DFT-HSE06 run on KNa4H4F (I4/m) finished: theoretical minimum vertical gap between the valence and conduction bands = 5.40 eV
DFT-r2SCAN run on Cu2ZnO4 (I41/amd) finished: magnetic moment per atom = 0.00 μ_B/atom
DFT-PBEsol run on Ti2NbIn (Fm-3m) finished: volume = 17.4 Å³ per atom
derived from HSE06 and from r2SCAN's bands fitted to HSE06's (with spin-orbit coupling) run on Al4O2(BO4)(BO3) (Cmc2_1), temperature: 300, bands: hse06, carriers: holes, doping: 19 finished: theoretical band gap including spin-orbit coupling = 7.19 eV
DFT-r2SCAN run on kuramite Cu3SnS4 finished: magnetic moment per atom = 0.00 μ_B/atom
the Bethe-Salpeter equation (on r2SCAN's bands) run on Cs2PbCl6 (caesium hexachloroplumbate(IV)) (Fm-3m) finished: lowest singlet exciton binding energy from the Bethe–Salpeter equation = 0.999 eV, first bright exciton energy above S1 = 413 meV, total oscillator strength f_tot of the first bright exciton = 0.63 per nm³, exciton singlet–triplet splitting = 202.4 meV
DFT-r2SCAN run on C40 vanadium disilicide (remark: the magnetic order is undecided) finished: site magnetic moment (max.) = 0.18 μ_B, μ0M = 0.06 T, Fermi-level spin polarization magnitude = 16 %, E(lowest non-FM order) − E(FM) = 1 meV per magnetic atom
DFT-HSE06 run on LiGaBr4 (Cmcm) finished: theoretical VBM–CBM gap = 4.03 eV
DFT-r2SCAN run on NaCdP (Pnma) finished: E_form = -0.46 eV per atom
r2SCAN+rVV10 run on AgPt2Se3 (P-3m1) finished: volume = 20.3 Å³ per atom
DFT-r2SCAN run on CsAgTa2O6 (R3m) finished: volume = 13.4 Å³ per atom
DFT-r2SCAN run on RbKTeSe2 (P2_1/c) finished: density = 3.96 g/cm^3, formation energy with respect to competing phases = 14 meV atom⁻¹, crystal binding energy relative to isolated atoms = 2.75 eV per atom
DFT-r2SCAN run on Rb2TiWO6 (R3m) finished: E_form = -2.55 eV per atom
rev-vdW-DF2 run on KNaCd2P2 (Pmma) finished: density = 3.81 g/cm^3, formation energy with respect to competing phases = 49 meV atom⁻¹
r2SCAN, from the Fermi surface run on FeB-type lanthanum monosilicide (Pnma) finished: mean intraband plasma frequency = 2.99 eV
phonons alone in PBEsol, with the spins held in order, at 300 K run on Fe6GaAs (P-6m2) finished: resistivity due to electron-phonon scattering at room temperature = 29.42 μΩ-cm, mean free path of conduction electrons at room temperature limited by lattice vibrations alone = 5.8 nm